{"formula": "amorphous InGaZnO_x (In/Ga/Zn molar ratio 2/1/1)", "case": "O atom (bonded to 1 In, 1 Ga and 1 Zn; 3.93 Å from the defect) at interstitial H (charge +1; as a hydroxyl; nearest metals Zn at 2.5 Å, Ga at 2.5 Å, In at 2.6 Å, Ga at 2.7 Å and In at 2.8 Å)", "xc": "r²SCAN", "remark": "not checked against measurements; a learned potential made the glass; without the cell's charged background, about 0.2 eV higher per unit of positive charge; with the core hole its sign may differ", "initial-state O 1s binding energy relative to the average for oxygen in the defect-free film [eV]": -0.16, "change in the atom's initial-state O 1s binding energy on introducing the defect [eV]": 0.05}
{"formula": "gas-phase reaction Si(NMe2)3(NEt2) → Si(NHEt)(NMe2)3 + C2H4", "xc": "r2SCAN-D4//PBE0-D3(BJ)", "remark": "not checked against measurements", "298 K reaction enthalpy [kJ mol⁻¹]": 77.5}
{"formula": "amorphous In-Ga-Zn oxide (In:Ga:Zn = 1:1:4)", "case": "In atom (neighbours O at 1.97, 2.11, 2.12, 2.23 and 2.26 Å; nearest metal Zn at 3.07 Å), defect-free, quenched sample 1", "xc": "r2SCAN ΔSCF", "remark": "not checked against measurements; a learned potential made the glass", "In 3d binding energy relative to the average for indium in the defect-free film [eV]": -0.31}
{"formula": "Mg-Ta co-doped wurtzite AlN with 25% Mg and 12.5% Ta on the cation sites", "case": "biaxially strained (0%) (0001) film, single Al30Mg12Ta6N48 SQS, coherent polarization reversal through the layered hexagonal phase", "xc": "PBEsol", "remark": "not checked against measurements", "energy barrier to polarisation reversal, ΔEb [meV per formula unit]": 195.8, "energy of the switched state referenced to the as-built state, dopants staying on the same sites [meV per formula unit]": -0.4, "half of the polarisation reversal 2P_s along the c-axis [μC cm⁻²]": 121.0}
{"formula": "gas-phase reaction GeH3(OH) → GeH2 + H2O", "xc": "PBE0-D3(BJ)", "absolute wavenumber of the transition state's imaginary normal mode [cm-1]": 1485, "TS Ge-H bond distance (cleaving bond) [angstrom]": 1.611, "TS Ge-O bond distance (cleaving bond) [angstrom]": 2.022, "interatomic distance between oxygen and hydrogen in the transition state, for the bond that forms [angstrom]": 1.381}
{"formula": "the Σ49 (9-14)[11-2] symmetric tilt grain boundary in bcc Ta", "xc": "PBEsol", "remark": "not checked against measurements; may depend on the cell's size", "work of separation (W_sep) [J m⁻²]": 4.38}
{"formula": "a-InGaZnO4 obtained at a quenching rate of 270 K ps⁻¹", "case": "O atom (bonded to 3 In; 2.88 Å from the defect) at an O vacancy holding one H (charge -1; as H on metal; the missing O was bonded to 1 In, 1 Ga and 2 Zn; nearest metals Ga at 1.9 Å, Zn at 2.4 Å, Zn at 2.5 Å, In at 2.9 Å and Ga at 3.4 Å)", "xc": "HSE06 on r2SCAN geometries", "remark": "such values missed their lab check; a learned potential made the glass; it may ionize in a larger cell; metals trap two of the electrons, and in HSE06 such forms are almost never as stable as charge +1", "¹⁷O QCC (C_Q) [MHz]": 4.73}
{"formula": "the reaction (Cp)* → cyclo[CCHCHCHCH]* + H* on Mo(110)", "xc": "harmonic transition-state theory on RPBE//rev-vdW-DF2", "base-10 logarithm of the forward reaction rate constant in s⁻¹ at 200 °C": 5.9, "base-10 logarithm of the forward reaction rate constant in s⁻¹ at 300 °C": 7.1, "base-10 logarithm of the forward reaction rate constant in s⁻¹ at 400 °C": 8.0, "log10 of the backward rate constant in site⁻¹ s⁻¹ at 300 °C and unit coverages": 3.9}
{"formula": "the reaction Ir(CH2CHCH2)* → Ir(CH2CCH2)* + H* on Ir(211)", "xc": "harmonic transition-state theory on RPBE//rev-vdW-DF2", "base-10 logarithm of the forward reaction rate constant in s⁻¹ at 200 °C": 5.0, "base-10 logarithm of the forward reaction rate constant in s⁻¹ at 300 °C": 6.4, "base-10 logarithm of the forward reaction rate constant in s⁻¹ at 400 °C": 7.4, "log10 of the backward rate constant in site⁻¹ s⁻¹ at 300 °C and unit coverages": 5.3}
{"formula": "(01-12) face of α-AlF3 after addition of one AlF3 formula unit", "case": "reaction Al* + 3 F* + 2 CO(g) → AlF3(CO)2(g) at the added Al atom (originally bonded to 5 F), surface unit cell of 1.92 nm²", "xc": "RPBE//r2SCAN+rVV10", "remark": "not checked against measurements", "energy of the overall reaction per atom removed [eV]": 1.10}
{"formula": "TiO2:Al (rutile, 2 Al_Ti + 1 V_O in 8 f.u.)", "case": "lowest-energy arrangement identified, coherent (001) epitaxial film on RuO2, Cm, a ≤ b in the ideal rutile setting, single-domain constant-strain response at 0 K", "xc": "LDA", "remark": "the same calculation in r2SCAN+rVV10 missed its lab check; undoped rutile TiO2 comes out much too soft", "large-signal εr (E ⊥ film plane, ±1 MV/cm)": 62.7, "out-of-plane induced polarization at 1 MV/cm (stiffer sense) [μC cm⁻²]": 5.27, "ESD (1 MV/cm, field normal to film, stiffer sense) [J/cm³]": 2.57}
{"formula": "gas-phase reaction Al(CH3CH(CH3)O)(CH3)2 + cyclo[CH2SiH2CH2SiH2] → Al(CH2SiH2CH2SiH2CH3)(CH3CH(CH3)O)(CH3)", "case": "second reactant: a molecular model of a carbosilane ring of two Si; surface modeled: a low-k organosilicate", "xc": "PW6B95-D3(BJ)//ωB97X-D3(BJ)", "remark": "not checked against measurements; the new group bends back onto the metal, which a surface may not allow", "ΔHr(T = 298 K) [kJ mol⁻¹]": -113.9}